First-principles data

r²SCAN run on Zr2CuSi2 (C2/m), element: Cu finished: field gradient Vzz at Cu = -1.75 10²¹ V/m², asymmetry η of the gradient at Cu = 0.90, quadrupole coupling of ⁶³Cu = 9.30 MHz, quadrupole resonance frequency of ⁶³Cu = 5.24 MHz